First-principles data

Calculations on Sc₂Pd₉Pt (space group P4/mmm) with r2SCAN meta-GGA yield a field gradient Vzz (Pt) of -8.23 ×10²¹ V/m² and a field gradient's asymmetry (Pt) of 0.00.